Computed values

compound	symmetry	system	functional	remark	result
argutite (germanium dioxide)	-	point defect H_i, charge +1, no free-carrier scattering, 1e20 defects/cm³, averaged over directions	r2SCAN + T-matrix and Boltzmann transport	this method missed its lab check on dopants that give free carriers; the defect's scattering is probably a little low	lattice thermal conductivity at 300 K (free paths limited by boundaries to 20 nm) 14.4 W/(m K); lattice thermal conductivity at 300 K (free paths limited by boundaries to 100 nm) 25.9 W/(m K); lattice thermal conductivity at 300 K (free paths limited by boundaries to 1000 nm) 39.8 W/(m K)
bixbyite indium oxide	Ia-3	point defect Na_In, C2-symmetric In site, charge -2, no free-carrier scattering	PBEsol (partly with r2SCAN force constants) + T-matrix and Boltzmann transport	the same calculation in r2SCAN missed its lab check on dopants that give free carriers; the defect's scattering is probably a little low; the change in the bonds probably reaches beyond the atoms calculated	lattice thermal conductivity at 300 K (1e17 defects/cm³) 12.8 W/(m K); lattice thermal conductivity at 300 K (1e18 defects/cm³) 12.8 W/(m K); lattice thermal conductivity at 300 K (1e19 defects/cm³) 12.7 W/(m K); lattice thermal conductivity at 300 K (1e20 defects/cm³) 11.6 W/(m K); lattice thermal conductivity at 300 K (1e21 defects/cm³) 7.89 W/(m K)
indium gallium zinc oxide	R3m	point defect Y_In, ordered model, neutral, 1e20 defects/cm³	r2SCAN + T-matrix and Boltzmann transport	this method missed its lab check; the real, disordered material conducts heat much less well	lattice thermal conductivity at 300 K (along c) 17.0 W/(m K)
C	Fd-3m	Se on C's site, charge +1, 1 unpaired electron, no free-carrier scattering, 1e20 defects/cm³	HSE06 (partly with r2SCAN force constants) + T-matrix and Boltzmann transport	the same calculation in r2SCAN missed its lab check on dopants that give free carriers; leaves out scattering by the defect's spin or reorientation; from a small supercell, whose images affect the defect strongly	lattice thermal conductivity at 300 K (with only the defect's mass change) 642 W/(m K); lattice thermal conductivity at 300 K (with only the defect's force-constant change) 532 W/(m K)
monoclinic hafnium oxide	P2_1/c	point defect Cu_i, charge +1, no free-carrier scattering, averaged over directions	PBEsol (partly with r2SCAN force constants) + T-matrix and Boltzmann transport	the same calculation in r2SCAN missed its lab check on dopants that give free carriers; the defect's scattering is probably a little low; the host's anharmonic force constants fit less well than usual	lattice thermal conductivity at 300 K (1e17 defects/cm³) 13.1 W/(m K); lattice thermal conductivity at 300 K (1e18 defects/cm³) 13.1 W/(m K); lattice thermal conductivity at 300 K (1e19 defects/cm³) 12.9 W/(m K); lattice thermal conductivity at 300 K (1e20 defects/cm³) 11.4 W/(m K); lattice thermal conductivity at 300 K (1e21 defects/cm³) 6.89 W/(m K)
4H-silicon carbide	-	point defect K_C, 4H polytype, hexagonal (h) C site, charge +1, 2 unpaired electrons, no free-carrier scattering, averaged over directions	r2SCAN + T-matrix and Boltzmann transport	this method missed its lab check on dopants that give free carriers; the defect's scattering is probably a little low; leaves out scattering by the defect's spin or reorientation; rough, as it's largely extrapolated to long waves	lattice thermal conductivity at 300 K (1e21 defects/cm³) 68.7 W/(m K)
MgO	Fm-3m	Ti on Mg's site, charge +1, 1 unpaired electron, no free-carrier scattering, 1e20 defects/cm³	r2SCAN + T-matrix and Boltzmann transport	this method missed its lab check on dopants that give free carriers; the defect's scattering is probably a little low; leaves out scattering by the defect's spin or reorientation	lattice thermal conductivity at 300 K (with only the defect's force-constant change) 50.2 W/(m K)
diamond-cubic germanium	-	point defect Nb_Ge, neutral, 1 unpaired electron, Nb relaxed off the site, like an interstitial beside a vacancy	HSE06 (partly with r2SCAN force constants) + T-matrix and Boltzmann transport	the same calculation in r2SCAN missed its lab check; leaves out scattering by the defect's spin or reorientation; rough, as its electronic state depends on the k-points	lattice thermal conductivity at 300 K (1e17 defects/cm³) 66.3 W/(m K); lattice thermal conductivity at 300 K (1e18 defects/cm³) 64.9 W/(m K); lattice thermal conductivity at 300 K (1e19 defects/cm³) 55.2 W/(m K); lattice thermal conductivity at 300 K (1e20 defects/cm³) 30.7 W/(m K)